Relaxed structures from a DFT study of Li on Zn's site next to Zn on Ga's site in InGaZnO4 (P2/m); Ga and Zn ordered in rows

They can include metastable forms, forms that only their symmetry keeps from distorting, and reference structures, such as a clean host or a free molecule. Many lattices were held, and may come from another functional. Learned potentials proposed many of the starting structures, and made any amorphous part.

A supercell with the defect (23 Ga, 24 In, 1 Li, 96 O and 24 Zn atoms, charge -1, net moment 1 μB), relaxed in HSE06:
168
Lattice="-6.6269 -7.6318 8.5523 -6.6422 7.5823 -8.6074 -3.3892 -9.5682 -8.6349" pbc="T T T"
O -9.967 -1.875 -14.936
O -13.328 -5.797 -12.863
O -6.711 -5.779 -12.809
O -8.39 -2.921 -12.811
O -9.998 -5.784 -12.7
O -11.638 -2.909 -12.713
O -10.033 -0.065 -12.664
O -8.318 2.796 -12.686
In -11.68 -4.84 -11.733
In -8.36 -4.823 -11.708
In -10.011 -2.001 -11.631
In -8.323 0.906 -11.626
O -11.7 -6.752 -10.718
O -6.72 -3.872 -10.689
O -8.347 -1.034 -10.663
O -8.358 -6.726 -10.571
O -10.014 -3.901 -10.558
Ga -13.361 -9.619 -8.651
Zn -14.936 -6.737 -8.688
Zn -11.672 -6.749 -8.732
Zn -5.074 -6.709 -8.696
Zn -6.684 -3.865 -8.707
Zn -8.33 -1.02 -8.681
Ga -6.698 -9.6 -8.621
Ga -8.366 -6.736 -8.632
Ga -10.02 -3.894 -8.615
Ga -11.67 -1.04 -8.598
Ga -5.04 -1.002 -8.611
Ga -6.678 1.861 -8.596
O -13.284 -7.784 -8.369
O -6.766 -7.708 -8.409
O -8.399 -4.855 -8.416
O -10.049 -2.009 -8.431
O -6.719 3.737 -8.391
O -9.957 -7.651 -8.319
O -11.621 -4.809 -8.317
O -4.981 -4.78 -8.286
O -6.625 -1.938 -8.282
O -8.27 0.92 -8.304
O -15.116 -6.819 -6.461
O -10.032 -3.892 -6.463
O -11.681 -1.049 -6.476
O -13.367 -9.643 -6.409
O -6.748 -9.592 -6.442
O -9.952 -9.548 -6.37
O -8.381 -6.746 -6.444
O -4.916 -6.705 -6.372
O -3.434 -3.85 -6.386
O -5.054 -1.012 -6.424
O -6.7 1.836 -6.44
O -9.905 1.885 -6.359
O -8.335 4.696 -6.423
Ga -14.993 -10.529 -6.257
O -11.586 -6.688 -6.323
O -13.237 -3.849 -6.323
O -6.613 -3.831 -6.32
O -8.262 -0.973 -6.34
O -4.933 4.766 -6.296
Ga -8.341 -10.521 -6.17
Zn -13.338 -7.688 -6.167
Ga -9.986 -7.667 -6.161
Ga -11.633 -4.816 -6.157
Zn -11.668 -10.547 -6.104
Zn -5.012 -10.499 -6.138
Zn -6.675 -7.665 -6.065
Zn -8.332 -4.812 -6.062
Ga -5 -4.804 -6.127
Ga -6.645 -1.946 -6.134
Ga -8.295 0.911 -6.138
Zn -6.64 3.777 -6.053
Zn -9.98 -1.96 -6.05
Zn -3.348 -1.923 -6.025
Zn -4.996 0.922 -6.044
Ga -3.363 -7.659 -5.909
O -8.356 -10.532 -4.225
O -9.988 -7.686 -4.215
O -11.632 -4.816 -4.21
O -5.022 -4.831 -4.18
O -13.296 -1.963 -4.221
O -6.661 -1.943 -4.19
O -8.302 0.907 -4.201
O -10.015 -13.385 -4.135
O -11.63 -10.532 -4.115
O -13.308 -7.656 -4.134
O -6.639 -7.634 -4.074
O -8.309 -4.795 -4.075
O -9.959 -1.941 -4.073
O -11.587 0.892 -4.114
O -4.97 0.939 -4.059
O -3.308 -1.898 -4.04
In -13.329 -9.591 -3.179
In -11.668 -12.447 -3.127
In -8.353 -12.444 -3.129
In -10.001 -9.586 -3.091
In -6.68 -9.574 -3.114
In -11.652 -6.73 -3.127
In -8.336 -6.718 -3.089
In -13.3 -3.868 -3.129
In -9.984 -3.857 -3.07
In -6.664 -3.846 -3.076
In -3.339 -3.834 -3.085
In -11.641 -0.993 -3.054
In -8.315 -0.991 -3.068
In -4.989 -0.977 -3.054
In -9.959 1.863 -3.096
In -6.64 1.875 -3.061
In -3.32 1.888 -3.058
In -5.033 -6.694 -2.975
In -1.658 -0.952 -3.005
O -11.702 -14.356 -2.126
O -8.336 -14.327 -2.09
O -6.703 -11.487 -2.116
O -8.348 -8.638 -2.093
O -10.011 -5.788 -2.092
O -11.662 -2.927 -2.088
O -5.018 -2.904 -2.069
O -6.668 -0.042 -2.061
O -10.005 -11.491 -1.99
O -11.666 -8.63 -1.999
O -13.29 -5.768 -1.985
O -3.364 -5.728 -2.036
O -8.311 -2.9 -1.953
O -9.953 -0.041 -1.962
O -5.033 -8.625 -1.93
O -6.686 -5.744 -1.935
O -1.678 -2.886 -1.94
O -3.334 -0.005 -1.93
Zn -6.687 -11.47 -0.129
Zn -8.331 -8.625 -0.103
Zn -9.985 -5.761 -0.108
Zn -3.337 -5.729 -0.053
Zn -11.637 -2.868 -0.103
Zn -4.988 -2.875 -0.081
Li -13.269 -0.143 -0.143
Zn -6.642 -0.023 -0.071
O -10.017 -15.355 -0.007
Ga -10.003 -11.48 -0.046
Ga -6.682 -5.756 0.01
Ga -8.326 -2.902 -0.007
Ga -1.683 -2.855 0.005
O -8.393 -12.353 0.235
O -10.062 -9.597 0.151
O -11.7 -6.756 0.159
O -5.063 -6.731 0.176
O -6.707 -3.87 0.193
O -8.35 -1.026 0.192
O -1.737 -1.007 0.229
O -6.628 -9.54 0.3
O -8.282 -6.685 0.286
O -9.929 -3.826 0.278
O -3.282 -3.792 0.323
O -11.548 -0.966 0.324
O -4.929 -0.938 0.31
O -6.694 -5.776 2.131
O -8.346 -2.92 2.138
O -8.258 -8.574 2.239
O -9.909 -5.717 2.238
O -4.919 -2.835 2.265
Zn -8.339 -12.436 2.444
Ga -8.298 -6.694 2.449
Ga -9.951 -3.831 2.436
Ga -6.646 -9.554 2.451
Zn -4.982 -6.692 2.532
Zn -6.636 -3.831 2.527
Ga -3.295 -3.802 2.451
O -8.306 -6.688 4.379
In -6.617 -5.743 5.521
O -6.656 -7.637 6.518
